{"compound": "Te6VZr2", "space_group": "C2/m", "system": "ultrathin sheet, 1-layer slab", "method": "r²SCAN+rVV10", "vacuum work function [eV]": 5.4}